DFT results

Compound  Space group  System  Functional  Remark  Result
transition state of the gas-phase protolysis Ru(C2H5)Cp(CO)2 + CH3CH2OH → Ru(CH3CH2O)Cp(CO)2 + C2H6  -  along the singlet reaction coordinate  ωB97X-D3(BJ)  -  interatomic distance R(H-C) of the incipient bond 1.30 Å; forming-bond H-C Mayer BO 0.52
InAs  F-43m, cubic  cleavage along the (111) plane, split across an interplanar gap of 2.65 Å, exposing indium on one face and arsenic on the opposite face  r²SCAN  -  cohesive stress at a rigid separation of 1.4 Å 8.98 GPa; cohesive stress at a rigid separation of 1.9 Å 4.85 GPa; cohesive stress at a rigid separation of 2.6 Å 1.74 GPa; cohesive stress at a rigid separation of 3.6 Å 0.33 GPa
fluorine substituting for oxygen in amorphous indium gallium zinc oxide (In:Ga:Zn = 1:1:2)  -  where the host O had one 1.97 Å bond to Zn and three bonds to In of 2.12, 2.17 and 2.30 Å  HSE06 (relaxed in HSE06)  a learned potential made the glass; not checked against measurements; one site in one model; one of its charges may have a lower form; includes a lasting rearrangement of the glass  (−1/+1) CTL below the CBM -0.12 eV
clean α-Fe2O3(01-12)  -  reaction Fe(hfac)2* + Hhfac(g) → Fe(hfac)3* + H* (on O) at a top Fe atom (originally bonded to 5 O), 1.35 nm² slab cell  r2SCAN+rVV10  not checked against measurements; a state may be metastable; crowded by its periodic images  ligand uptake energy (negative = exothermic) -2.02 eV
O_i near the a-La2O3/a-SiO2 interface  -  3.2 Å from interface 1 in a-La2O3, coordinated by 4 La and 1 O in the +2 charge state and by 4 La in the -2 charge state  HSE06  one site in one model; a metastable level; includes a wider rearrangement of the stack; the defect moves or rebonds away from this site; not converged with the cell's size; its depth differs with its charge; this method missed its lab check; includes rebonding  unrelaxed trap level (-1 → 0, initial-state geometry) above the valence band top of amorphous La2O3 -0.22 eV; reorganisation energy released in charge state 0 after vertical charge transition from -1 2.23 eV; ΔQ (0/-1) 32.1 amu^½ Å
the gas-phase protolysis AlH2F + H2 → AlH3 + HF  -  -  ωB97X-D3(BJ)  -  internuclear separation of the reacting Al–F bond in the first reactant 1.66 Å; Mayer bond order (MBO) of the reactive Al–F bond in the first reactant 1.08; Hirshfeld partial charge on the Al atom of the first reactant 0.61 e; length of the reacting H–H bond in the second reactant 0.76 Å; second-reactant H–H Mayer bond order for the bond that reacts 1.00
GaAs  -  V(As)-Ga(As), charge 0, spin 1/2, about C1 symmetry, nucleus: Ga with 3 As at 2.50 to 2.63 Å and 1 Ga at 2.80 Å, 5.2 Å from the atom with the most spin  PBEsol on HSE06 geometries  -  site spin magnetisation (Voronoi-cell integration) -0.001 electrons
GaF3(01-12) at its fivefold site  -  reaction Ga* + 3 F* + 2 iPrOH(g) → Ga vacancy + GaF(OiPr)2(g) + 2 HF(g) at a top Ga atom (originally bonded to 5 F), 2.01 nm² cell  r2SCAN+rVV10  this method missed its lab check on which materials etch  total reaction energy per atom removed 5.12 eV
InSb (F-43m) with N on 6.25% of the Sb sites (9.0×10²⁰ cm⁻³)  -  periodic array of neutral dopants, at the undoped r2SCAN+rVV10 lattice, no spin-orbit coupling  TASK on r2SCAN geometries  the same calculation in HSE06 missed its lab check; the doped cell's gap is inverted; the doped cell is a semimetal  theoretical ΔEg on doping (host-like band edges) -0.756 eV
GaP  F-43m, cubic  Ga recoil, PKA bonded to 4 P, 144-atom supercell, 0 K, recoil along [-1 1 0.2], 43° from the direction to a bonded neighbor, impact parameter 0.5 Å relative to the Ga atom 3.8 Å ahead  r2SCAN molecular dynamics  -  maximum kinetic energy of any atom other than the PKA at a recoil energy of 6.91 eV 1.4 eV; maximum kinetic energy of any atom other than the PKA at a recoil energy of 8.29 eV 1.8 eV; maximum kinetic energy of any atom other than the PKA at a recoil energy of 9.95 eV 2.2 eV; maximum kinetic energy of any atom other than the PKA at a recoil energy of 11.9 eV 2.5 eV; maximum kinetic energy of any atom other than the PKA at a recoil energy of 13.1 eV 1.6 eV; maximum kinetic energy of any atom other than the PKA at a recoil energy of 14.3 eV 1.7 eV
Al3Ti  I4/mmm, tetragonal  freestanding (101) thin film (t = 2.88 nm), Al3Ti-type (D022), 33 atomic planes, Al termination on both sides, truncated 0.87 Å above the next Al layer, 300 K, transport direction [1-1-1]  PBEsol on rescaled r2SCAN geometries  not checked against measurements  ballistic conductance per unit width at E − EF = -0.2 eV 19.3 G₀/nm; ballistic conductance per unit width at E − EF = -0.1 eV 17.4 G₀/nm; ballistic conductance per unit width at E − EF = +0.1 eV 13.7 G₀/nm; ballistic conductance per unit width at E − EF = +0.2 eV 11.3 G₀/nm
quartz (SiO2)  P3_221, trigonal  Cu(i)-Ge(Si), charge 0, spin 1/2, about C1 symmetry, nucleus: O with 1 Si at 1.60 Å and 1 Ge at 1.81 Å, 3.2 Å from the atom with the most spin  r2SCAN on HSE06 geometries  this charge is never the stable one  oxygen-17 quadrupole coupling constant (QCC) -4.49 MHz; site spin magnetisation (Voronoi-cell integration) 0.120 electrons